First-principles data

HISS run on one added water molecule (whole or as two hydroxyls) in amorphous InGaZnO4 (cooled at 3 K/ps), Fermi level at the conduction band minimum, against water vapour (remark: a learned potential made the glass; not checked against measurements, and a related check on crystals missed; without dispersion) finished: standard deviation over sites beside voids of the formation energy (charge 0, as two hydroxyls) = 0.36 eV, standard deviation over sites beside voids of the formation energy (charge 0, as a whole molecule) = 0.19 eV